First-principles data

At the optB88-vdW//rev-vdW-DF2 level, the elementary step CH2CCC* → CH2C* + C2* on the Ni/Si termination of NiSi(111) in the presence of 13.0 preadsorbed Si atoms/nm² (lateral cell area: 1.16 nm²) (remark: not checked against measurements; the surface itself rearranges) shows a reaction energy (each species adsorbed separately) of 0.19 eV.
At the r²SCAN ΔSCF on r²SCAN+rVV10 geometries level, a surface O atom (bonded to 3 Ti, and to Ga of the adsorbate; level with the adsorbate-free surface's top heavy atom) beside intact adsorbed GaMe3 on TiN(111), with a full layer of O in the places of the next N, and H on one O in three (coverage 1.08 per nm²) (remark: its lab check passed, but had no case like this; an idealized termination) shows a core-level O 1s binding energy (from the Fermi level, calibrated to one measured line) of 530.59 eV.